Computed values

| Crystal | Symmetry | Case | Functional | Remark | Result |
|---|---|---|---|---|---|
| V₄Ta | I4/m, No. 87 | - | WC | - | density of states N(E) averaged over approximately E_F ± 0.4 eV 1.581 states/eV per atom |
| Li₄S₃OH₄ | Pm, No. 6 | - | DFT-r2SCAN | doubtful: the cell and its end members may not have kept one structure | mixing enthalpy with respect to Ama2 LiOH and Ama2 LiSH 23.76 meV atom⁻¹ |
| Zn2Ge3O8 | C2/m | - | DFT (LDA) | - | conduction-band effective mass 0.26 m_e |
| D022 InPd₃ | - | +2% (110) biaxial strain | r²SCAN+SOC | - | volume 16.3 A^3/atom |
| Ba3GeS2O3 | R3m | - | DFT-r2SCAN | - | conduction-band effective mass 0.46 m_e |
| CaMo2O4 | I41/amd | - | r²SCANh | - | calculated smallest valence-to-conduction band gap at the same k-point 2.134 eV; largest atomic spin magnetic moment 2.267 Bohr magnetons |
| monoclinic TaInO₄ | - | (001) biaxial strain, ε_∥ = +1%, ε_⊥ = 0 | HSE12s | - | calculated bandgap 5.61 eV |
| As₂SSe₂ | R-3m, No. 166 | -1.5% (0001) biaxial strain | DFT (LDA) | - | strain energy per atom 4.188 meV atom⁻¹; half-trace of the in-plane stress tensor (compression negative) -2.176 GPa |